DFT results

Calculations on grain boundary diffusion of Ag along the Σ5 (210)[001] symmetric tilt grain boundary in fcc Cu with PBEsol (remark: the same calculation in r2SCAN missed its lab check) yield a ΔE_sub of Ag relative to the most stable Ag state there of 0.00 eV, an energy of the Ag_Cu–v_Cu pair above the most favourable Ag configuration there of 0.12 eV and a relative stability of the Ag interstitial/interstitialcy (energy above the lowest-energy Ag state there) of 0.25 eV.